| crystal | symmetry | case | method | result |
|---|---|---|---|---|
| (010) monoclinic LaGa3 surface | C2/m, monoclinic | t_film = 10.6 Å | HSEsol | DOS near EF (about ±0.2 eV) 0.305 states/eV per atom |
| Y8ZnAl2 | C2/m | (010) surface, 7.6 Å film | r²SCAN+SOC | DOS near EF (about ±0.2 eV) 1.183 states/eV per atom |
| (100) tetragonal Ni2HfGe2 surface | P4/nmm, tetragonal | t_film = 5.6 Å | WC | DOS near EF (about ±0.2 eV) 0.739 states/eV per atom |
| Au2Cu | I4/mmm | - | HSEsol+SOC | DOS near EF (about ±0.2 eV) 0.255 states/eV per atom; Fermi velocity averaged over the Fermi surface 11.86 10⁵ m/s |
| (11-20) rhombohedral Hf2ZrN2 surface | R3m, rhombohedral | t_film = 6.4 Å | vdW-DF-cx | DOS near EF (about ±0.2 eV) 0.782 states/eV per atom |
| trigonal Nb3V4Sn2 | P-3m1, trigonal | - | r²SCAN | DOS near EF (about ±0.2 eV) 1.050 states/eV per atom |
| rhombohedral Zr3C | R-3m, rhombohedral | - | GGA-PBEsol | DOS near EF (about ±0.2 eV) 1.054 states/eV per atom; Fermi velocity averaged over the Fermi surface 2.782 10⁵ m/s; Voigt–Reuss–Hill shear modulus 39.12 GPa; Young's modulus (Voigt–Reuss–Hill average) 105.4 GPa; single-crystal elastic constant C11 247.0 GPa; single-crystal elastic constant C12 72.73 GPa |
| (001) δ-NbNi3 surface | - | t_film = 13.5 Å | HSE | DOS near EF (about ±0.2 eV) 0.385 states/eV per atom |
| Ta8Cr | I4/mmm | (110) surface, 6.9 Å film | GGA-PBEsol | DOS near EF (about ±0.2 eV) 1.294 states/eV per atom |
| (010) monoclinic NiCu5Al4 surface | Cm, monoclinic | t_film = 8.1 Å | WC | DOS near EF (about ±0.2 eV) 0.397 states/eV per atom |
| tetragonal SrCa2Al | P4mm, tetragonal | - | r²SCAN | DOS near EF (about ±0.2 eV) 0.748 states/eV per atom; Fermi velocity averaged over the Fermi surface 4.117 10⁵ m/s |
| In3PSb2 | P-3m1 | (11-20) surface, 8.0 Å film | HISS | DOS near EF (about ±0.2 eV) 0.395 states/eV per atom |
| (110) tetragonal MgLa3Al2 surface | P4/mmm, tetragonal | t_film = 10.6 Å | r²SCAN+SOC | DOS near EF (about ±0.2 eV) 0.849 states/eV per atom |
| Ti5RhPd4 | P4/mmm | (101) surface, 8.4 Å film | GGA-PBEsol | DOS near EF (about ±0.2 eV) 1.395 states/eV per atom |
| LaScAgGa | F-43m | - | r²SCAN | DOS near EF (about ±0.2 eV) 0.841 states/eV per atom; Fermi velocity averaged over the Fermi surface 2.369 10⁵ m/s |
| Zr4C2O | C2/m | - | HISS | DOS near EF (about ±0.2 eV) 0.262 states/eV per atom |